DFT results

## tetragonal P42/nmc ZrO2 with Nb substituting 12.5% of the cation sites and N substituting 6.25% of the anion sites, cell and ions relaxed to zero stress, single Zr28Nb4O60N4 SQS cell
r2SCAN+rVV10 results
average Bader charge of Nb: 2.72 e
average Bader charge of Zr: 2.69 e
average Bader charge of O: -1.33 e
average Bader charge of N: -1.54 e

## gaseous Ni(EtCp)F, name: (ethylcyclopentadienyl)fluoronickel
B2GP-PLYP-D3(BJ)//ωB97X-D3(BJ) results
remark: not checked against measurements; the double hybrid and the other functionals disagree
EA_vert: 1.58 eV
adiabatic electron affinity EA_ad: 1.84 eV
anion vertical detachment energy: 2.42 eV

## bare Rh(111), Cl atom (bonded to Si) of intact adsorbed SiCl4, coverage 1.01 per nm²
r2SCAN ΔSCF on r2SCAN+rVV10 geometries results
remark: not checked against measurements; at best metastable, as a reacted form is lower
Cl 2p3/2 XPS shift due to initial-state effects, relative to Si-bound Cl in SiCl4 vapor, after adding the work function of the surface without adsorbate: 1.11 eV

## gaseous Ni(iPr-amd), name: (N,N'-diisopropylacetamidinato)nickel
PBE0-D3(BJ)//ωB97X-D3(BJ) results
remark: not checked against measurements; lacks the spin-orbit correction
adiabatic electron affinity including structural rearrangement of the anion: 0.46 eV

## Ru(0001) slab with an ordered (2×2) overlayer of O adatoms in threefold hcp positions (¼ monolayer), surface Ru atom (bonded to H and 9 Ru, and to Ge of the adsorbate; 1.2 Å below the adsorbate-free surface's top heavy atom) beside reacted GeH4 (split into GeH3 (on Ru) and H (on Ru)), adsorbed at a surface density of 0.99 × 10¹⁴ per cm²
RPBE ΔSCF on r2SCAN+rVV10 geometries results
remark: its lab check passed, but had no case like this; other products may be lower
Ru 3d5/2 core-level binding energy relative to EF (calibrated against one experimental peak): 279.69 eV
Ru 3d5/2 chemical shift referenced to the substrate's own Ru 3d5/2 line: -0.30 eV

## a-InZnO (In:Zn = 1:5), In atom (bonded to 6 O; to 5 O without the defect; 2.90 Å from the defect) at interstitial H (charge +1; as a hydroxyl; nearest metals Zn at 2.4 Å, In at 2.8 Å, Zn at 2.8 Å, Zn at 2.8 Å and In at 2.9 Å)
r2SCAN results
remark: not checked against measurements; a learned potential made the glass; includes a lasting rearrangement of the glass; without the cell's charged background, about 0.2 eV higher per unit of positive charge; with the core hole its sign may differ
initial-state ΔBE(In 1s) vs. the In mean in the defect-free film: 0.20 eV
initial-state contribution to the In 1s binding energy shift, referenced to the same atom with no defect present: 0.06 eV

## the aqueous conversion of [WO2(C3H3O4)2(H2O)] (distorted octahedral, singlet, ligand bound by 3 carboxyl O, protonated at carboxyl O ×2) to [WO2(C3H3O4)2] (octahedral, singlet, ligand bound by 4 carboxyl O, protonated at carboxyl O ×2), balanced by liquid water; ligand, in any protonation state: malonate
PBE0-D3(BJ)/SMD//B3LYP-D4 with no outer waters results
remark: not checked against measurements
standard free energy change ΔG° at 25 °C: -13.2 kJ mol⁻¹

## reaction Mo((CH3)3CN)2(N(CH3)2)2* + O* → Mo(CH3C(CH2)(CH3)N)((CH3)3CN)(N(CH3)2)2* + OH* on Mo(110)
RPBE//rev-vdW-DF2 results
remark: this method puts whole depositions too far uphill
ΔE of reaction with adsorbates at infinite separation: 1.07 eV

## interstitial O in amorphous Ga-Zn-O with an Ga/Zn atomic ratio of 2/1, at a site where it rests at charge 0 as a peroxide ion, with O bonded to Ga at 1.92 Å, Zn at 1.96 Å, and O bonded to Ga at 1.87 Å
HSE06 results
remark: a learned potential made the glass; not checked against measurements, and a related check on crystals missed; the RPA puts such levels lower in energy; one site in one model
(0/2−) charge transition level below the CBM: 1.84 eV

## gas-phase dissociative electron attachment e⁻ + EtCOMe → CH3CH2C(O)CH2 + H⁻, parent molecule: 2-butanone
B2GP-PLYP-D3(BJ)//ωB97X-D3(BJ) results
remark: not checked against measurements
0 K thermochemical threshold energy: 3.52 eV

## TiCpCl3 adsorbed on Si-terminated C49-TiSi2(021) (axes a < c < b)
r2SCAN+rVV10//rev-vdW-DF2 results
remark: the same calculation in rev-vdW-DF2 missed its lab check
chemisorption or physisorption energy (negative if bound): -0.74 eV
reaction energy to form it from solid titanium and gaseous CH4, HCl and H2: 0.83 eV

## free pair of neutral sodium and molybdenum atoms, lowest state found, E(AB) − E(A) − E(B)
scalar-relativistic ωB97M-V results
remark: not checked against measurements
interatomic potential at 1.8 Å: 3.975 eV
interatomic potential at 2 Å: 1.667 eV
interatomic potential at 2.2 Å: 0.406 eV
interatomic potential at 2.4 Å: -0.294 eV
interatomic potential at 2.6 Å: -0.655 eV